{"compound": "CoS2O6F2", "space_group": "P-3, No. 147", "system": "2D sheet, N = 2 layers", "method": "LDA+U", "maximum site-projected spin moment [Bohr magnetons]": 2.655}
{"compound": "Rb2LaNb2O7Cl", "space_group": "P4/mmm", "system": "N substituting for O (6-fold site), 14.3% N", "method": "DFT (r2SCAN)", "remark": "doubtful: differences from other cells or methods may come from unequal k-meshes, smearings or other settings", "maximum site-projected spin moment [Bohr magnetons]": 0.817}
{"compound": "Fe5O8", "space_group": "C2/m, No. 12", "method": "HISS", "maximum site-projected spin moment [Bohr magnetons]": 4.245}
{"compound": "Ba2MnB2O6 (010)", "space_group": "C2/m, No. 12", "system": "film thickness 8.0 Å", "method": "hybrid DFT (HSE06)", "remark": "not the ground state", "maximum site-projected spin moment [Bohr magnetons]": 4.405}
{"compound": "Si2N2O", "space_group": "Cmc21", "system": "Nb substituting for Si, 1 in 16", "method": "HISS", "remark": "doubtful: differences from other cells or methods may come from unequal k-meshes, smearings or other settings", "maximum site-projected spin moment [Bohr magnetons]": 0.498}
{"compound": "Ta2SnO6", "space_group": "C2/c, No. 15", "system": "Fe substituting for Ta, 1 out of 8", "method": "r2SCAN+rVV10", "remark": "doubtful: differences from other cells or methods may come from unequal k-meshes, smearings or other settings", "maximum site-projected spin moment [Bohr magnetons]": 1.878}
{"compound": "BaSrCo4O6", "space_group": "C2/m, No. 12", "method": "HISS", "maximum site-projected spin moment [Bohr magnetons]": 0.921}
{"compound": "CoO8Cl2", "space_group": "R-3, No. 148", "method": "DFT (r2SCAN)", "maximum site-projected spin moment [Bohr magnetons]": 2.711}
{"compound": "Ti3VO8", "space_group": "Immm, No. 71", "method": "rMS-RPBEl", "maximum site-projected spin moment [Bohr magnetons]": 0.974}
{"compound": "double perovskite Ca2FeSbO6", "method": "DFT (LDA)", "remark": "not the ground state", "maximum site-projected spin moment [Bohr magnetons]": 4.091}
{"compound": "Cs2IrOCl5", "space_group": "Cmcm", "system": "(001) surface, 12.9 Å film", "method": "hybrid DFT (HSE06)", "maximum site-projected spin moment [Bohr magnetons]": 0.878}
{"compound": "YHBrI", "system": "neutral H vacancy in a sheet, supercell of 36 atoms", "method": "hybrid DFT (HSE06)", "remark": "doubtful: differences from other cells or methods may come from unequal k-meshes, smearings or other settings", "maximum site-projected spin moment [Bohr magnetons]": 0.079}
{"compound": "MgCoO3 (0001)", "space_group": "R-3, No. 148", "system": "film thickness 18.0 Å", "method": "hybrid DFT (HSE06)", "maximum site-projected spin moment [Bohr magnetons]": 1.752}
{"compound": "Fe2P2O7", "space_group": "C2/m", "system": "(010) surface, 4.0 Å film", "method": "DFT (r2SCAN)", "maximum site-projected spin moment [Bohr magnetons]": 3.458}
{"compound": "LiTbSe2", "space_group": "R-3m, No. 166", "method": "DFT (r2SCAN)", "maximum site-projected spin moment [Bohr magnetons]": 5.806}
{"compound": "Rb2OsF6", "space_group": "P-3m1, No. 164", "system": "neutral Rb vacancy, supercell of 27 atoms", "method": "hybrid DFT (HSE06)", "remark": "doubtful: the cell's symmetry or starting geometry may have kept it from a lower structure", "maximum site-projected spin moment [Bohr magnetons]": 1.909}